Simulation summary

According to optB88-vdW//r2SCAN+rVV10, the reaction O-H* + AlMe2(OiPr) → O-AlMe2* + iPrOH (AlMe2(OiPr) = isopropoxodimethylaluminium) at a full inhibitor layer of aniline (bound by aniline + OH* → C6H6N* + H2O; 4.5 per nm²) on a-Al2O3 slab with 7.2 surface OH per nm² (in-plane cell area 1.11 nm²) (remark: not checked against measurements; a higher saddle may lie on the way; one patch of a glass that a learned potential made; the slab has a lower form) has an ETS relative to the separated reactants of 2.34 eV, an ETS − EIS, with the adsorbed state as initial state (IS) of 3.03 eV and an ETS(inhibited) − ETS(uninhibited), each at its best site of 4.74 eV. According to transition-state theory on r2SCAN+rVV10, the reaction Si-O + NH3 → Si-NH2 + H-O of one molecule with one Si-O bond in phosphorus-doped oxide (PSG) with 1 P per 8 Si (Si32P4O74 cell) (scission of a representative 1.6 Å bond, with 4 O around the attacked silicon and 2 Si subtending 161° at the leaving oxygen) (remark: not checked against measurements; the glass is a bond-switching model; the attacked bond doesn't fully break; no tunnelling or back reaction) has a log10 of the pre-exponential factor in s⁻¹ at 25 °C, including the zero-point contribution of 11.2, an intrinsic rate constant at 400 °C with the molecule in place at the bond (log10 of the value in s⁻¹) of -7.2, a log10 of the number of reactions per bond per second at 400 °C when equilibrated with the gas at 1 bar of -10.4, a log10 of the pre-exponential factor in s⁻¹ at 400 °C, including the zero-point contribution of 10.7, an intrinsic rate constant at 900 °C with the molecule in place at the bond (log10 of the value in s⁻¹) of 0.2 and a log10 of the number of reactions per bond per second at 900 °C when equilibrated with the gas at 1 bar of -3.9.